First-principles data

Compound; Space group; Functional; Remark; Mixing energy relative to CsPt₂Se₃ and KPt₂Se₃ in the R-3m structure [meV/atom]
rhombohedral ordered Cs₀.₅K₀.₅Pt₂Se₃; R3m; DFT (PBE); doubtful: it includes the strain energy of another functional's geometry; 2.658